## rhombohedral La₄Hf₃TiO₁₄ (R3̄m)
PBE results
remark: doubtful: it includes the strain energy of another functional's geometry
energy of mixing from La2Hf2O7 and La2Ti2O7 in the Fd-3m structure: 2.315 meV/atom